Q: What does r2SCAN give for ordered TiSe0.5S0.5 (space group Imm2) (remark: doubtful: it includes the strain energy of another functional's geometry)?
A: The formation energy from the elements is -1.43 eV/atom.

Task: estimate the r2SCAN result for Ti3PdSi4 (space group Pm).
Answer: formation energy from the elements -0.58 eV/atom